Calculated properties

We ran HSE06 ΔSCF on r2SCAN+rVV10 geometries on an S atom (bonded to 2 H, and to Hf of the surface; donating an H bond to O) of intact adsorbed H2S on hydroxylated ($\bar{1}$11) face of monoclinic-phase HfO$_2$ bearing 2.3 terminal and 2.3 bridging OH groups per square nanometer (adsorbate coverage of 0.76 per nm²) (remark: not checked against measurements) and found that its S 2p3/2 binding energy shift relative to S bonded to 2 H in gas-phase H$_2$S is -1.74 eV.
We ran CCSD(T)//PBE0-D3(BJ) on the gas-phase reaction Sc(NEtMe)3 → Sc(NHMe)(NEtMe)2 + C2H4 (remark: not checked against measurements) and found that its ΔrH(298 K) is 82.8 kJ/mol.
When Ge_In-H complex near the a-HfO$_2$/a-In$_3$GaZn$_2$O$_8$ interface (3.3 Å into the a-In$_3$GaZn$_2$O$_8$ from interface 1) is calculated with DFT-HSE06 (remark: one site in one model; one charge is only metastable; the glass itself may hold the carrier; its depth differs with its charge; this method missed its lab check), the +2/+1 trap level above the valence band edge of amorphous In$_3$GaZn$_2$O$_8$ is 3.13 eV and the +2/0 trap level above the valence band edge of amorphous In$_3$GaZn$_2$O$_8$ is 2.38 eV.
When atomic I on the mixed Al/Ni-terminated NiAl(110) surface is calculated with detailed balance with unit sticking on r2SCAN+rVV10//rev-vdW-DF2 (remark: the same calculation in rev-vdW-DF2 missed its lab check on binding energies), the lg(k$_{des}$/s⁻¹) at T = 200 °C is -16.5, the lg(k$_{des}$/s⁻¹) at T = 300 °C is -11.2 and the lg(k$_{des}$/s⁻¹) at T = 400 °C is -7.5.
When a Ga atom (bonded to 4 O; 2.30 Å from the defect) at an O vacancy (charge +2; the missing O was bonded to 1 In, 2 Ga and 1 Zn; nearest metals Ga at 2.3 Å, In at 2.4 Å, Ga at 2.5 Å, Ga at 2.8 Å and Zn at 2.9 Å) in InGaZnO$_4$ (amorphous) is calculated with DFT-r2SCAN (remark: not checked against measurements; a learned potential made the glass; without the cell's charged background, about 0.2 eV higher per unit of positive charge; with the core hole its sign may differ), the initial-state Ga 1s binding energy relative to the average for gallium in the defect-free film is 0.57 eV and the ΔE$_B$(Ga 1s, initial state) with respect to the same site in the defect-free cell is 0.43 eV.
We ran ωB97X-D3(BJ) on gaseous Ge(NH2)3⁺ (singlet, cation of: triamidogermanium) and found that its zero-point vibrational energy is 2.128 eV.
We ran r2SCAN on r2SCAN+rVV10 geometries on an S atom (bonded to 2 O, and to 2 Ir of the surface) of intact adsorbed SO2 on adsorbate-free Ir (111) facet (adsorbate coverage of 0.98 per nm²) and found that its initial-state Bader charge of S (no core hole) is 1.91 e, its Bader charge on core-ionised S, counting the hole's positive charge is 1.34 e and its ΔN$_{Bader}$ of the adsorbate (core-hole state minus ground state, overestimates charge transfer) is 0.99.
When the band of the antisymmetric Ga-F stretch of F bonded to two Ga (mixed with the skeletal bend at Ga bonded to two F and three O; 4 modes per cell) on fluorinated β-Ga2O3(010), with 2.9 terminal F and 8.7 bridging F per nm² (slab model with a cell area of 1.4 nm²) is calculated with rev-vdW-DF2 (remark: such values missed their lab check in r2SCAN+rVV10), the mean harmonic wavenumber weighted by IR intensity is 519 cm-1.
We ran ωB97X-D3(BJ) on gaseous TaF4(OiPr)⁺ (doublet, cation of: tetrafluoro(isopropoxo)tantalum) and found that its zero-point vibrational energy is 2.863 eV.
When the band of the Si-O stretch of OH bonded to Si (mixed with the motion of the slab's own bonds; the higher in wavenumber of 2 such; one mode per cell) at the reacting site after the step O-H* + Hf(MeCp)2Me(OMe) → O-Hf(MeCp)2(OMe)* + CH4 on α-cristobalite SiO2(101) with 4.9 single silanols per nm² (1.6 nm² cell) is calculated with DFT-PBEsol (remark: such values missed their lab check in r2SCAN+rVV10; the product may have lower forms), the vibrational frequency in the harmonic approximation is 1005 cm-1.
We ran r2SCAN+rVV10//rev-vdW-DF2 on the reaction Ru(acac)3* + O* → Ru(CH3C(O)CHC(CH2)O)(acac)2* + OH* on Ru(0001) precovered with 5.0 O per nm² (1.59 nm² cell, acac: acetylacetonate) (remark: the same calculation in rev-vdW-DF2 missed its lab check on clean surfaces' barriers; the clean surface's cell may differ in width) and found that its ΔE$_a$,app (covered − clean), with gas-phase reference states is 1.16 eV.
We ran PBEsol ΔSCF on r2SCAN+rVV10 geometries on a surface O atom (bonded to 3 Al; 3.3 Å below the adsorbate-free surface's top heavy atom) beside reacted Ta(NMe2)5 (turned into C10H31N5Ta (with H from the slab, on O)) on OH-terminated amorphous Al$_2$O$_3$ (7.2 OH nm⁻²) (adsorbate coverage of 0.45 per nm²) (remark: its lab check passed, but had no case like this; one small patch, and a learned potential made the glass; the surface is metastable, as it has a lower form; other products may be lower) and found that its O 1s binding energy (referenced to the vacuum level of the adsorbate-free surface, calibrated to one measured line) is 536.61 eV and its O 1s core-level shift with respect to the substrate line is 0.57 eV.
When the reaction SiI* + H* → HI* + Si* on Si-terminated TiSi(210) (axes b < c < a) is calculated with rev-vdW-DF2 (remark: not checked against measurements), the reaction energy with each species adsorbed separately is 0.95 eV.
When a nearest-neighbor V$_{O}$–V$_{O}$ pair in bixbyite yttria (charge +1, spin 1/2, about C2 symmetry, nucleus: Y with 5 O at 2.18 to 2.30 Å, 3.62 Å from the atom with the most spin, mean of 2 alike) is calculated with PBEsol on HSE06 geometries, the integrated spin magnetization in the atom's Voronoi volume is 0.118 electrons.
When V_O defect in amorphous In-Zn oxide, In/Zn = 1/2 (mean across sites) is calculated with HSE06 + transition-state theory with r2SCAN prefactors (remark: a learned potential made the glass; not checked against measurements), the common logarithm of the vacancy jump frequency in s⁻¹ over the lowest barrier, charge state +2, at 100 °C is 6.7, the common logarithm of the vacancy jump frequency in s⁻¹ over the lowest barrier, charge state +2, at 250 °C is 8.6 and the common logarithm of the vacancy jump frequency in s⁻¹ over the lowest barrier, charge state +2, at 400 °C is 9.6.
We ran B2GP-PLYP-D3(BJ)//ωB97X-D3(BJ) on gaseous ReS⁺ (quintet, cation of: rhenium monosulfide) (remark: the triplet is spin-contaminated, so the true gap may differ much; spin-contaminated) and found that its triplet–quintet electronic energy gap, E(triplet) − E(quintet) is 0.25 eV.